- a free-standing (-111) film of 3 cation layers cut from monoclinic (P21/c) HfO2, in-plane lattice relaxed, with areas as cut, bare: HSE06 on r2SCAN+rVV10 geometries (remark: not checked against measurements; the k-mesh can miss a band edge) electron affinity (from the bulk band edge, mean of both faces) 2.32 eV
- free-standing ZrO2 slab (parent phase: monoclinic P21/c, orientation: (111), cation layers: 2), bare: one-shot HSE06 on r2SCAN+rVV10 orbitals and geometries (remark: not checked against measurements; the k-mesh can miss a band edge) electron affinity (from the bulk band edge, mean of both faces) 2.62 eV
- a free-standing (100) film of 6 cation layers cut from monoclinic (P21/c) Hf0.5Zr0.5O2, Hf and Zr in alternate planes, with 2 HCl taken up on each face per 27 Å² cell: r2SCAN+rVV10 (remark: not checked against measurements; sensitive to the arrangement of H; the k-mesh can miss a band edge) electron affinity (from the bulk band edge, mean of both faces) 4.36 eV
- freestanding anatase (I41/amd) TiO2 (001) slab with 6 cation layers, in-plane lattice relaxed, with areas as cut, bare: HSE06 on r2SCAN+rVV10 geometries (remark: not checked against measurements; the k-mesh can miss a band edge) electron affinity (from the bulk band edge, mean of both faces) 4.51 eV